First-principles data

Task: estimate the HSE06 ΔSCF on r2SCAN+rVV10 geometries result for a C atom (bonded to H, 2 C and Hf; one of 10 alike) of intact adsorbed HfCp2Me2 on dried amorphous SiO$_2$ surface with strained, exposed Si and a free OH density of 1.4 nm⁻² (coverage 0.69 per nm²) (remark: not checked against measurements; one small patch, and a learned potential made the glass; the surface is metastable, as it has a lower form; partly dissociated, with a bond stretched by over 18%; at best metastable, as a reacted form is lower).
Answer: core-level C 1s binding-energy shift (relative to C bonded to H, 2 C and Hf in gaseous HfCp2Me2) 1.34 eV